Q: What does PET-OMat-S (machine-learned potential) give for orthorhombic Ba2Zn4Al2SiGe [Amm2]?
A: The shear modulus (VRH average) is 31.71 GPa, the Hill-averaged Young's modulus is 78.33 GPa, the largest normal-mode wavenumber at the simulation cell's Brillouin-zone center is 298.3 1/cm, the ΔH_mix relative to BaZn2AlGe (I4mm) and BaZn2AlSi (I4mm) is -0.829 meV atom⁻¹, the Poisson's ratio from the Hill-averaged bulk and shear moduli is 0.235 and the polycrystalline longitudinal sound velocity is 4.223 km/s.

Q: What does SevenNet-l3i5+D3(BJ) (machine-learned potential) give for orthorhombic Sr2HfTe4 [Pbam]?
A: The shear modulus (VRH average) is 15.37 GPa, the Hill-averaged Young's modulus is 40.58 GPa, the Poisson's ratio from the Hill-averaged bulk and shear moduli is 0.320, the polycrystalline longitudinal sound velocity is 3.089 km/s, the polycrystalline transverse sound velocity is 1.589 km/s and the ΘD (elastic) is 164.1 K.

Task: estimate the HSE06 result for tetragonal BaMnSn [P4/nmm].
Answer: shear modulus (VRH average) 23.79 GPa, Hill-averaged Young's modulus 57.81 GPa, largest normal-mode wavenumber at the simulation cell's Brillouin-zone center 178.7 1/cm, maximum site-projected spin moment 4.645 μ_B, Poisson's ratio from the Hill-averaged bulk and shear moduli 0.215 and polycrystalline longitudinal sound velocity 3.482 km/s

Task: estimate the PET-OMAD-S (machine-learned potential) result for tetragonal MoAgGa2 [P4/mmm].
Answer: shear modulus (VRH average) 60.66 GPa, Hill-averaged Young's modulus 159.9 GPa, C11 205.7 GPa, C12 116.0 GPa, C13 120.5 GPa and C33 192.2 GPa

Task: estimate the r2SCAN result for orthorhombic Pd2Co5NiGe4 [Fmm2] (remark: doubtful).
Answer: shear modulus (VRH average) 38.73 GPa, Hill-averaged Young's modulus 107.5 GPa, Poisson's ratio from the Hill-averaged bulk and shear moduli 0.387, polycrystalline longitudinal sound velocity 4.826 km/s, polycrystalline transverse sound velocity 2.071 km/s and ΘD (elastic) 295.4 K

Q: What does PET-OMat-S (machine-learned potential) give for LuZr3In2 [P-3m1]?
A: The shear modulus (VRH average) is 42.23 GPa, the Hill-averaged Young's modulus is 108.6 GPa, the C11 is 150.7 GPa, the C12 is 75.43 GPa, the C13 is 38.46 GPa and the C33 is 157.3 GPa.

Task: estimate the PET-OMat-S (machine-learned potential) result for rhombohedral Cd4Zn3Te7 [R3m].
Answer: shear modulus (VRH average) 15.66 GPa, Hill-averaged Young's modulus 41.17 GPa, C11 60.07 GPa, C12 25.57 GPa, C13 22.76 GPa and C33 70.23 GPa

Q: What does PET-MAD-S 1.6 (machine-learned potential) give for tetragonal RhPd2In3 [P4/mmm]?
A: The shear modulus (VRH average) is 31.82 GPa, the Hill-averaged Young's modulus is 87.77 GPa, the C11 is 139.9 GPa, the C12 is 108.9 GPa, the C13 is 115.1 GPa and the C33 is 131.7 GPa.

Task: estimate the SevenNet-l3i5 (machine-learned potential) result for tetragonal BaAgC2 [P4/mmm].
Answer: shear modulus (VRH average) 25.02 GPa, Hill-averaged Young's modulus 66.90 GPa, C11 141.9 GPa, C12 40.11 GPa, C13 30.29 GPa and C33 132.5 GPa

Task: estimate the PET-OMat-S (machine-learned potential) result for monoclinic Ga3AlSeTe2S3 [Cm].
Answer: shear modulus (VRH average) 17.39 GPa, Hill-averaged Young's modulus 42.18 GPa, largest normal-mode wavenumber at the simulation cell's Brillouin-zone center 404.5 1/cm, ΔH_mix relative to Ga3AlSeTe5 (Cm) and Ga3AlSeS5 (Cm) 35.10 meV atom⁻¹, Poisson's ratio from the Hill-averaged bulk and shear moduli 0.213 and polycrystalline longitudinal sound velocity 3.406 km/s

Q: What does PET-OMat-S (machine-learned potential) give for orthorhombic TiTaWMo [Cmm2]?
A: The shear modulus (VRH average) is 49.54 GPa, the Hill-averaged Young's modulus is 137.3 GPa, the Poisson's ratio from the Hill-averaged bulk and shear moduli is 0.386, the polycrystalline longitudinal sound velocity is 4.572 km/s, the polycrystalline transverse sound velocity is 1.971 km/s and the ΘD (elastic) is 260.1 K.

Q: What does PET-OMat-S (machine-learned potential) give for monoclinic Zn2Ga2Sn2Sb5As [C2]?
A: The shear modulus (VRH average) is 21.70 GPa, the Hill-averaged Young's modulus is 55.52 GPa, the Poisson's ratio from the Hill-averaged bulk and shear moduli is 0.279, the polycrystalline longitudinal sound velocity is 3.644 km/s, the polycrystalline transverse sound velocity is 2.018 km/s and the ΘD (elastic) is 213.2 K.

Q: What does MACE-MPA-0 (machine-learned potential) give for Mo2WH3 [Cmcm]?
A: The shear modulus (VRH average) is 117.5 GPa, the Hill-averaged Young's modulus is 312.8 GPa, the largest normal-mode wavenumber at the simulation cell's Brillouin-zone center is 1109 1/cm, the ΔH_mix relative to WH (P63/mmc) and MoH (P63/mmc) is 9.316 meV atom⁻¹, the Poisson's ratio from the Hill-averaged bulk and shear moduli is 0.332 and the polycrystalline longitudinal sound velocity is 6.256 km/s.

Task: estimate the SevenNet-0+D3(BJ) (machine-learned potential) result for monoclinic Cd4Hg2Se2Te3S [C2].
Answer: shear modulus (VRH average) 8.24 GPa, Hill-averaged Young's modulus 23.26 GPa, largest normal-mode wavenumber at the simulation cell's Brillouin-zone center 243.1 1/cm, ΔH_mix relative to Cd2HgSeTe2 (Imm2) and Cd2HgSeS2 (Imm2) 11.72 meV atom⁻¹, Poisson's ratio from the Hill-averaged bulk and shear moduli 0.412 and polycrystalline longitudinal sound velocity 2.948 km/s

Q: What does MACE-MPA-0 (machine-learned potential) give for Y3InO6 [R3]?
A: The shear modulus (VRH average) is 56.96 GPa, the Hill-averaged Young's modulus is 150.4 GPa, the largest normal-mode wavenumber at the simulation cell's Brillouin-zone center is 558.8 1/cm, the ΔH_mix relative to In2O3 (R-3c) and Y2O3 (R-3c) is 11.61 meV atom⁻¹, the Poisson's ratio from the Hill-averaged bulk and shear moduli is 0.321 and the polycrystalline longitudinal sound velocity is 6.294 km/s.

Q: What does MACE-MPA-0 (machine-learned potential) give for Zr3CoPtNiAl3 [P-6]?
A: The shear modulus (VRH average) is 50.15 GPa, the Hill-averaged Young's modulus is 134.2 GPa, the C11 is 199.3 GPa, the C12 is 88.45 GPa, the C13 is 126.2 GPa and the C33 is 159.3 GPa.

Task: estimate the PBEsol result for tetragonal KMgSb [P4/nmm].
Answer: shear modulus (VRH average) 15.24 GPa, Hill-averaged Young's modulus 37.84 GPa, C11 56.25 GPa, C12 7.65 GPa and C13 14.17 GPa

Q: What does PBEsol give for Sr2CdO3 [Immm]?
A: The shear modulus (VRH average) is 46.38 GPa, the Hill-averaged Young's modulus is 121.2 GPa, the Poisson's ratio from the Hill-averaged bulk and shear moduli is 0.307, the polycrystalline longitudinal sound velocity is 5.269 km/s and the polycrystalline transverse sound velocity is 2.782 km/s.

Task: estimate the PET-OMAD-S (machine-learned potential) result for orthorhombic Ca2Pd2Zn [Immm].
Answer: shear modulus (VRH average) 30.48 GPa, Hill-averaged Young's modulus 79.58 GPa, Poisson's ratio from the Hill-averaged bulk and shear moduli 0.305, polycrystalline longitudinal sound velocity 4.344 km/s, polycrystalline transverse sound velocity 2.300 km/s and ΘD (elastic) 278.9 K

Q: What does PET-OMAD-S (machine-learned potential) give for Ba [Im-3m]?
A: The shear modulus (VRH average) is 5.21 GPa, the Hill-averaged Young's modulus is 12.42 GPa, the C11 is 12.89 GPa, the C12 is 3.67 GPa, the C44 is 5.65 GPa and the Poisson's ratio from the Hill-averaged bulk and shear moduli is 0.193.
As measured, Ba (Im-3m) has a shear modulus of 5 GPa, a Young's modulus of 12.4 GPa (BCC, 298 K), a C11 of 12.6 GPa (single crystal), a C12 of 8 GPa (single crystal), a C44 of 10 GPa (bcc) and a Poisson's ratio of 0.276 (bcc (A2)).

Q: What does EAM (force field) give for orthorhombic Ta4CuAg2 [Cmmm]?
A: The shear modulus (VRH average) is 39.78 GPa, the Hill-averaged Young's modulus is 109.8 GPa, the Poisson's ratio from the Hill-averaged bulk and shear moduli is 0.380, the polycrystalline longitudinal sound velocity is 3.880 km/s, the polycrystalline transverse sound velocity is 1.708 km/s and the ΘD (elastic) is 221.3 K.

Q: What does PET-MAD-S 1.6 (machine-learned potential) give for monoclinic SrCa2PbTe2Se2 [P2/m]?
A: The shear modulus (VRH average) is 26.70 GPa, the Hill-averaged Young's modulus is 66.29 GPa, the largest normal-mode wavenumber at the simulation cell's Brillouin-zone center is 227.2 1/cm, the ΔH_mix relative to SrCa2PbTe4 (P2/m) and SrCa2PbSe4 (P2/m) is 47.39 meV atom⁻¹, the Poisson's ratio from the Hill-averaged bulk and shear moduli is 0.241 and the polycrystalline longitudinal sound velocity is 3.878 km/s.

Q: What does PBEsol give for trigonal RbAgPtF6 [P312]?
A: The shear modulus (VRH average) is 7.43 GPa, the Hill-averaged Young's modulus is 20.06 GPa, the C11 is 44.70 GPa, the C12 is 32.29 GPa and the C13 is 15.14 GPa.

Q: What does PET-OMat-S (machine-learned potential) give for tetragonal MgTaRh2 [I4/mmm]?
A: The shear modulus (VRH average) is 66.79 GPa, the Hill-averaged Young's modulus is 178.8 GPa, the C11 is 256.6 GPa, the C12 is 127.8 GPa, the C13 is 164.5 GPa and the C33 is 235.9 GPa.

Task: estimate the PET-MAD-S 1.6 (machine-learned potential) result for rhombohedral ScZrPSe [R3m].
Answer: shear modulus (VRH average) 55.89 GPa, Hill-averaged Young's modulus 140.2 GPa, C11 162.4 GPa, C12 47.44 GPa, C13 63.90 GPa and C33 185.2 GPa

Task: estimate the EAM (force field) result for orthorhombic CuAl5 [Pmmm].
Answer: shear modulus (VRH average) 33.55 GPa, Hill-averaged Young's modulus 89.55 GPa, Poisson's ratio from the Hill-averaged bulk and shear moduli 0.335, polycrystalline longitudinal sound velocity 6.253 km/s, polycrystalline transverse sound velocity 3.117 km/s and ΘD (elastic) 414.0 K

Q: What does SevenNet-l3i5 (machine-learned potential) give for hexagonal MgNiP [P63/mmc]?
A: The shear modulus (VRH average) is 27.62 GPa, the Hill-averaged Young's modulus is 75.50 GPa, the C11 is 201.9 GPa, the C12 is 143.6 GPa, the C13 is 51.86 GPa and the C33 is 86.79 GPa.

Q: What does MACE-MPA-0 (machine-learned potential) give for rhombohedral ordered Sn0.2Ge0.1Si0.7 [R3m]?
A: The shear modulus (VRH average) is 33.67 GPa, the Hill-averaged Young's modulus is 87.88 GPa, the C11 is 120.9 GPa, the C12 is 51.01 GPa, the C13 is 47.06 GPa and the C33 is 145.0 GPa.

Task: estimate the PET-MAD-S 1.6 (machine-learned potential) result for trigonal FrKAg2Te2 [P-3m1].
Answer: shear modulus (VRH average) 13.38 GPa, Hill-averaged Young's modulus 33.78 GPa, C11 57.46 GPa, C12 24.84 GPa, C13 10.44 GPa and C33 27.34 GPa

Task: estimate the PET-OMAD-S+D3(BJ) (machine-learned potential) result for rhombohedral ordered Rb2S0.5Se0.5 [R-3m].
Answer: shear modulus (VRH average) 6.65 GPa, Hill-averaged Young's modulus 17.84 GPa, C11 26.96 GPa, C12 14.79 GPa, C13 14.97 GPa and C33 26.54 GPa

Q: What does PBEsol give for rhombohedral Sn2Ge2SSe3 [R3m] (remark: doubtful: it relaxed to a cell whose proportions differ from the given one's by over 8%)?
A: The shear modulus (VRH average) is 17.26 GPa, the Hill-averaged Young's modulus is 46.23 GPa, the C11 is 101.3 GPa, the C12 is 25.45 GPa, the C13 is 33.32 GPa and the C33 is 57.31 GPa.

Task: estimate the PBEsol result for tetragonal In2Au4PBi [I4/mmm].
Answer: shear modulus (VRH average) 13.04 GPa, Hill-averaged Young's modulus 37.29 GPa and Poisson's ratio from the Hill-averaged bulk and shear moduli 0.430